Computed values

r2SCAN predicts that Pd$_{2}$InSn [Pmmn] has a calculated electronic band gap of 0.00 eV. r²SCAN+rVV10 gives Sr$_{5}$SeS$_{4}$ [C2/m] an energy offset between the first and second valence bands of 0.00 eV. r2SCAN gives Mg6Sn3Bi [Cmc21] a DOS at E$_{F}$ of 0.34 per eV per atom. r2SCAN gives ZrV$_{6}$Ge$_{6}$ [P6/mmm] a bulk modulus K of 162 GPa.